Simulation summary

monoclinic intermetallic Hf3Zr2Bi2 (space group C2/m); DFT-r2SCAN; cell volume per atom 23.6 Å³/atom
orthorhombic RbN2H6Cl (space group Ibam); r2SCAN+rVV10; cell volume per atom 11.8 Å³/atom